Calculated properties

crystal & symmetry & system & functional & remark & result \\
\hline
cluster of 3 Mn atoms on a 1L h-BN sheet & - & lowest in energy among the heaped or upright isomers & r²SCAN+rVV10 & - & r_min(Mn-Mn) within the cluster 2.51 Å; shortest bond length to surface N 2.27 Å; net atomic charge summed over the cluster, Bader method 0.08 e; cluster net spin magnetic moment from Hirshfeld analysis 5.1 μB; E_adh, frozen free-cluster reference (positive = bound) 0.49 eV \\
rutile GeO2 & P42/mnm & B_O, μ_i = μ_i(pure element) for every species & rev-vdW-DF2 with HSE06 band edges & an unsure finite-size correction; not checked against measurements & defect formation energy E^f for a mid-gap Fermi level 3.13 eV; energetically most favorable charge state, Fermi level halfway between VBM and CBM 4 e \\
F on O's site in amorphous Ga-Zn oxide (Ga:Zn = 1:1) & - & at an O site originally bonded to Ga at 1.83 Å, Zn at 1.97 Å, Zn at 2.07 Å, Zn at 2.31 Å & r2SCAN & a learned potential made the glass; not checked against measurements; one site in one model & charge-state transition level (+1/−1) under the CBM -0.57 eV \\
zinc-blende GaAs & - & Si_i, q = +2 & PBEsol & from a small supercell, whose images affect the defect strongly & Si self-force constant (same in all directions) 6.3 eV/Å² \\
the reaction CH3C(CH2)C(C)CH2* + O* → CH2C(C)C(CH2)CH2* + OH* on Ru(10-15) & - & - & harmonic transition-state theory on RPBE//rev-vdW-DF2 & the barrier may be too low, as DFT didn't follow the whole path & common logarithm of the rate constant of the forward reaction in s⁻¹ per site, at 200 °C and unit coverages -5.6; common logarithm of the rate constant of the forward reaction in s⁻¹ per site, at 300 °C and unit coverages -2.4; common logarithm of the rate constant of the forward reaction in s⁻¹ per site, at 400 °C and unit coverages -0.2; log10 of the backward rate constant in site⁻¹ s⁻¹ at 300 °C and unit coverages 1.2 \\
amorphous InGaZnO4 with 6.9 OH per nm² & - & reaction O-H* + O-BCl2* → (O)2BCl* + HCl (later ligand exchange; following O-H* + BCl3 → O-BCl2* + HCl; the grafted B is bonded to one O and one OH of the surface), 1.16 nm² cell & ωB97M-V//r²SCAN+rVV10 & r2SCAN+rVV10 missed its lab check on barriers; a higher saddle may lie on the way; no saddle was found; one patch of a glass that a learned potential made & activation barrier relative to the start of the reaction pathway 1.44 eV \\
an isolated pair of neutral Ca and Cs atoms & - & lowest electronic state found, head-on collision, by centre-of-mass energy & scalar-relativistic PBE0 & not checked against measurements & classical turning point at 1 eV 2.927 Å; classical turning point at 3 eV 2.392 Å; classical turning point at 10 eV 1.930 Å; classical turning point at 30 eV 1.561 Å; classical turning point at 100 eV 1.185 Å; classical turning point at 300 eV 0.883 Å \\
Al3Nb & I4/mmm & Nb_Al, multiplicity 2, point symmetry D_4h, Strukturbericht D0_22 & r²SCAN + dilute-defect thermodynamics with r²SCAN vibrations & not checked against measurements & log10 of the equilibrium defect site fraction (per lattice site) at 400 °C, on-stoichiometry -13.5; log10 of the equilibrium defect site fraction (per lattice site) at 400 °C, 0.2 at.% Al excess -27.9; log10 of the equilibrium defect site fraction (per lattice site) at 400 °C, 0.2 at.% Nb excess -2.7 \\
AlN(0001), with NH2 on three in four of the top Al atoms and NH3 on the rest & - & Cl atom (bonded to Al; accepting an H bond from N; one of 3 alike) of intact adsorbed AlCl3, coverage 1.00 per nm² & PBEsol ΔSCF on r²SCAN+rVV10 geometries & not checked against measurements; the slab has an unscreened polarization field & E_B(Cl 2p3/2) − E_B(Cl 2p3/2, Cl bonded to Al in AlCl3 gas) -4.96 eV \\
quartz (SiO2) & P3221 & C_O-Ga_Si pair, charge -1, spin 1, about C1 symmetry, nucleus: Ga with 3 O at 1.81 to 1.82 Å and 1 C at 1.89 Å, part of the defect, 1.89 Å from the atom with the most spin & PBEsol on HSE06 geometries & - & nuclear quadrupole coupling constant (NQCC) of gallium-69 -26.9 MHz; spin density integrated over the atom's Voronoi cell 0.032 electrons \\
an isolated pair of neutral Li and V atoms & - & lowest electronic state found, relative to the separate atoms & scalar-relativistic PBE0 & not checked against measurements & interaction energy ΔE_int at 1.3 Å 5.491 eV; interaction energy ΔE_int at 1.4 Å 3.962 eV; interaction energy ΔE_int at 1.5 Å 2.753 eV; interaction energy ΔE_int at 1.6 Å 1.815 eV; interaction energy ΔE_int at 1.8 Å 0.556 eV; interaction energy ΔE_int at 2 Å -0.185 eV \\
P substituting for Al at the metastable form of the coincidence interface of IrAl(110) with O-terminated α-quartz SiO2(0001) & - & solute replacing the most open Al atom, one per 1.27 nm², 10:6 surface-cell coincidence, 0° rotation, strain on SiO2 1.4% and -0.6% & r2SCAN & not checked against measurements; an idealized interface, with no sites tried inside the SiO2; the partner has distorted; the clean interface may be only metastable; the host has moments that may be an artifact; the solute relaxes over 1 Å off that site & E_seg relative to a substitutional site in bulk IrAl (negative if bound) -2.43 eV \\
polar orthorhombic (Pca21) ZrO2 with Gd on 6.25% of the cation sites, Ge on 3.12% of the cation sites and compensating vacancies on 1.56% of the O sites & - & stress-free, one quasi-random Zr29Gd2GeO63 cell & PBEsol & not checked against measurements & average ion-clamped dielectric constant ε_∞ 5.40 \\
dissociation of BHN(C(CH3)(NCH3))(CH3)* into BN(C(CH3)(NCH3))(CH3)* and H* on Ir(111) & - & - & r²SCAN+rVV10//rev-vdW-DF2 & the same calculation in rev-vdW-DF2 missed its lab check; the top lies below the separated reactants or products & activation barrier relative to the adsorbed reactant -0.01 eV \\
gas-phase reaction Ru(MeCp)(dmpd) → Ru(MeCp) + dmpd & - & dmpd: 2,4-dimethylpentadienyl & a collision-limit estimate on r²SCAN-D4//PBE0-D3(BJ) & not checked against measurements & upper bound on log10(k∞/s⁻¹) at 200 °C -33.3; upper bound on log10(k∞/s⁻¹) at 300 °C -23.8; upper bound on log10(k∞/s⁻¹) at 400 °C -17.1 \\
gas-phase abstraction from RhCl(CO)2 by atomic hydrogen to form Rh(CO)2 and HCl & - & - & ωB97X-D3(BJ) & - & transition-state entropy at 298 K and 1 bar (relative to the separated reactants, doublet path) -75.1 J/(mol K); zero-point contribution to the transition-state enthalpy (relative to the separated reactants, doublet path) 11.7 kJ/mol \\
reaction CH4* → CH3* + H* on Al-terminated RuAl(100) precovered with 5.6 CH3 per nm² & - & 1.07 nm² of surface per periodic cell & r²SCAN+rVV10//rev-vdW-DF2 & the same calculation in rev-vdW-DF2 missed its lab check on clean surfaces' barriers; the layer rearranges into a higher form than its reference, and a lower one may exist & reverse activation barrier from the separately adsorbed products 1.11 eV \\
adlayer of Cp on Si-terminated C49-TiSi2(021) (axes a < c < b) & - & 1.36 nm² of surface per periodic cell & rev-vdW-DF2 & - & electron work function at a surface coverage of 2.9 nm⁻² 4.08 eV; mean net charge per adsorbate from Bader analysis, coverage 2.9 per nm² -0.85 e; electron work function at a surface coverage of 4.4 nm⁻² 4.22 eV; mean net charge per adsorbate from Bader analysis, coverage 4.4 per nm² -0.89 e; electron work function at a surface coverage of 5.2 nm⁻² 4.07 eV; mean net charge per adsorbate from Bader analysis, coverage 5.2 per nm² -0.62 e \\
single Cl adatom on the Mo(110) surface & - & - & r²SCAN+rVV10 & - & minimum adatom–Mo distance at the TS of the lowest-barrier hop 2.49 Å; adatom height at the transition state of the easiest hop, relative to the clean surface's outermost atom 2.11 Å; Bader charge at the saddle point for the most favorable hop -0.63 e; Hirshfeld spin moment (absolute value) of the diffusing adatom at the top of the lowest hopping barrier 0.00 μB \\
F-covered bixbyite In2O3(111) with 3.4 F atoms per nm² & - & ligand transfer F* + SOCl2 → Cl* + SOFCl, which hands Cl to a top In atom (originally bonded to 3 O and 3 F), simulation cell with a 1.78 nm² cross-section parallel to the surface & transition-state theory on r²SCAN+rVV10 & this method missed its lab check on barriers; a higher saddle may lie on the way; the barrier may be largely the molecule's release from another site; the products lie above the transition state & log10 of the pseudo-first-order rate constant in s⁻¹ per free site, from the gas at 1 Torr and 150 °C -5.0; log10 of the pseudo-first-order rate constant in s⁻¹ per free site, from the gas at 1 Torr and 250 °C -4.0; log10 of the pseudo-first-order rate constant in s⁻¹ per free site, from the gas at 1 Torr and 350 °C -3.3; lg(k/s⁻¹) at 150 °C, reactant already adsorbed -3.8; lg(k/s⁻¹) at 250 °C, reactant already adsorbed -0.7; lg(k/s⁻¹) at 350 °C, reactant already adsorbed 1.4 \\
α-PbO2-type (TiO2)_16 cell with 2 × Er_Ti and 1 × V_O & - & fully optimized lattice, most stable atomic arrangement found & LDA & the same calculation in r2SCAN+rVV10 missed its lab check; the rutile cell can't hold a distortion that may lower it; the α-PbO2-type cell is partly reconstructed; these methods wrongly put other TiO2 phases below rutile; the α-PbO2-type cell's phonons weren't tested & E_rel (rutile reference) -47.3 meV per formula unit \\
gas-phase reaction Ir(allyl)(CO)3 → Ir(allyl)(CO)2 + CO & - & - & a collision-limit estimate on r²SCAN-D4//PBE0-D3(BJ) & not checked against measurements & upper bound on log10(k∞/s⁻¹) at 200 °C 7.7; upper bound on log10(k∞/s⁻¹) at 300 °C 9.4; upper bound on log10(k∞/s⁻¹) at 400 °C 10.7 \\
near-interface dangling-bond defect on a Si atom bonded to three O atoms, in SiO2 on (001) silicon (model 3) & - & 3.6 Å into the amorphous SiO2 from interface 2, total charge 0, reaction: Si• + H2O → Si-OH + H & RPBE & one path at one site in one model; the released atom ends up bonded, not free; not checked against measurements & E_IS relative to neutral DB + H2O(g) 0.14 eV; transition-state energy, E_TS, with the bare neutral dangling bond and H2O in the gas phase as the energy zero 0.97 eV \\
H-terminated Si(001)-(2×1) except at the reaction site & - & reaction Si3H8(g) → Si2H5* + SiH3* (dissociative adsorption) at neighbouring atoms of two dimers in one row (bare Si and bare Si), cell cross-section 2.36 nm² parallel to the surface & r²SCAN+rVV10 & - & ZPE correction to the activation barrier, relative to the adsorbed state -0.01 eV; ZPE correction to the transition state energy, referenced to the separated reactants 0.00 eV; ZPE contribution to the adsorption energy of the precursor state before reaction 0.02 eV; ZPE(product) − ZPE(separated reactants) 0.06 eV \\